We ran a sum over the Fermi surface (r2SCAN on LDA's structure, without spin-orbit coupling) on hexagonal InLa3 (P63/mmc) and found that its ⟨ħω_p⟩ is 3.31 eV, its ħω_p (minimum over directions) is 2.44 eV, its maximum plasma frequency over all directions is 3.67 eV, its vF (rms) is 3.02 10⁵ m/s, its electron mean free path–resistivity product λρ_0 is 15.0 10⁻¹⁶ Ω m² and its best-axis ρλ product is 12.8 10⁻¹⁶ Ω m².

We ran r2SCAN, from the Fermi surface on orthorhombic Pt2ScSi (Cmcm) and found that its ⟨ħω_p⟩ is 3.73 eV.